Simulation summary

According to r2SCAN, a (001)-oriented surface of orthorhombic LaYO₃ (top layer 2 O, then O, from the bulk band edges) has an electron affinity of 0.57 eV. According to HSE06, a (103)-oriented surface of TeF₄ (P2₁2₁2₁) (top layer a half-occupied layer of F, then F (out of TeF₃), a half-occupied layer of Te₂F₂, TeF₂ (out of TeF₃), 2 F, 2 F, a half-occupied layer of F and 2 F, from the bulk band edges) has an electron affinity of 3.28 eV. At the r2SCAN level, a (100)-oriented surface of Sr₃Ti₂O₅F₄ (I4/mmm) (top layer Sr₃Ti₂O₅F₄, then Sr₃Ti₂O₅F₄, from the bulk band edges) shows an electron affinity of 3.32 eV. At the HSE06 level, the (100) surface of Ba2ZnTeO6 (Fm-3m) (ending in half a plane of Ba over O, from the bulk band edges) shows an electron affinity of 2.42 eV. According to HSE06, the (011) surface of SiO2 (Ibam) (ending in O over Si, from the bulk band edges) has an electron affinity of 3.02 eV. In the lab, SiO2 (phase not stated) shows an electron affinity of 0.9 eV. At the r2SCAN level, a (010)-oriented surface of NaCuZr₂F₁₁ (P1̄) (top layer F, then NaF and F, from the bulk band edges) shows an electron affinity of 4.83 eV. According to r2SCAN+rVV10, the (101) surface of Cu2GaAlTe4 (I-4) (ending in Cu over Te, Cu, Te and Ga, from the bulk band edges) has an electron affinity of 3.84 eV. According to HSE06, the (0001) surface of CaBiRuO6 (P-31c) (ending in half a plane of Ca over 3 O, from the bulk band edges) has an electron affinity of 6.28 eV. According to r2SCAN, a (001)-oriented surface of CaBiCuS₃ (P2₁/m) (top layer S, then S and Bi, from the bulk band edges) has an electron affinity of 3.49 eV. According to r2SCAN+U, a (010)-oriented surface of FeVO₄ (Cmcm) (top layer a half-occupied layer of Fe, then 2 O, from the bulk band edges) has an electron affinity of 6.01 eV. According to HSE06, the (10-10) surface of CdI2-type MgI2 (P-3m1) (ending in I over Mg, from the bulk band edges) has an electron affinity of 2.83 eV. According to r2SCAN+rVV10, a (001)-oriented surface of orthorhombic Sb₂Se₃ (top layer Se, then Sb, from the bulk band edges) has an electron affinity of 4.54 eV. Experimentally, Sb2Se3 (Pnma) has an electron affinity of 4.15 eV. At the r2SCAN level, the (010) surface of KAuS5 (Ibam) (ending in half a plane of K over AuS2, from the bulk band edges) shows an electron affinity of 2.55 eV. According to HSE06, a (010)-oriented surface of RbLi₆(BO₃)₂F (Pnma) (top layer RbF, then Li, from the bulk band edges) has an electron affinity of -0.48 eV. At the r2SCAN+rVV10 level, a (201)-oriented surface of Sr₃AlAs₃ (Cmce) (top layer Sr, then As, Sr, As, Al, Sr, As and Sr, from the bulk band edges) shows an electron affinity of 2.21 eV. At the r2SCAN level, a (102̄)-oriented surface of parawollastonite (CaSiO₃) (top layer O (out of Ca₂O), then 2 Ca (out of Ca₂O) and O, from the bulk band edges) shows an electron affinity of 0.45 eV. At the r2SCAN level, a (101̄1)-oriented surface of CuCrSe₂ (R3m) (top layer Se, then Cr, from the bulk band edges) shows an electron affinity of 5.06 eV. According to r2SCAN, the (001) surface of Y4TiO4Se4 (C2/m) (ending in O over 2 Y, from the bulk band edges) has an electron affinity of 4.24 eV. According to r2SCAN, a (100)-oriented surface of La₃Bi₅O₁₂ (I4̄3m) (top layer a half-occupied layer of La₂Bi₄, then Bi, from the bulk band edges) has an electron affinity of 1.54 eV. At the r2SCAN+rVV10 level, a (001)-oriented surface of Bi₃SbSe₃ (P2₁/m) (top layer SbSe, then 2 Bi, from the bulk band edges) shows an electron affinity of 4.33 eV. At the HSE06 level, a (010)-oriented surface of Ca₄Hf₄O₁₁ (Pm) (top layer Ca₂O, then 2 O, from the bulk band edges) shows an electron affinity of 1.64 eV. At the HSE06 level, a (010)-oriented surface of Na₂CrO₄ (Cmcm) (top layer a half-occupied layer of O, then Na, from the bulk band edges) shows an electron affinity of 3.85 eV. At the HSE06 level, a (116)-oriented surface of Sr₂Ca₂As₂O (I4/mmm) (top layer a half-occupied layer of Ca, then As, from the bulk band edges) shows an electron affinity of 1.65 eV. According to HSE06, a (100)-oriented surface of Sr₂FeNbO₆ (Fm3̄m) (top layer Sr₂O₂, then FeNbO₄, from the bulk band edges) has an electron affinity of 1.43 eV. At the HSE06 level, a (110)-oriented surface of IrF₄ (Fdd2) (top layer a half-occupied layer of F, then a half-occupied layer of F and F, from the bulk band edges) shows an electron affinity of 7.18 eV. At the HSE06 level, the (131) surface of Ca5GeSe6 (C2/m) (ending in Ca5GeSe6 over Ca5GeSe6, from the bulk band edges) shows an electron affinity of 2.11 eV. At the r2SCAN+U level, a (110)-oriented surface of Sr₂TiMoO₆ (C2/m) (top layer O, then SrO, from the bulk band edges) shows an electron affinity of 3.14 eV. According to HSE06, a (0001)-oriented surface of ZrS₂ (R3̄m) (top layer S, then Zr, S and S, from the bulk band edges) has an electron affinity of 5.27 eV. According to HSE06, a (001)-oriented surface of Cu₃In₂GaSe₆ (C2) (top layer Se, then CuIn, from the bulk band edges) has an electron affinity of 4.63 eV. At the r2SCAN+rVV10 level, a (111)-oriented surface of AlNb₄Te₄Se₄ (F4̄3m) (top layer Al, then Se, from the bulk band edges) shows an electron affinity of 5.12 eV. According to r2SCAN, a (010)-oriented surface of AuV₂S₄ (Imm2) (top layer 2 S, then 2 V, from the bulk band edges) has an electron affinity of 5.81 eV. At the r2SCAN level, a (101)-oriented surface of K₂AlF₅ (P4/mmm) (top layer KF, then 2 F, from the bulk band edges) shows an electron affinity of -0.29 eV.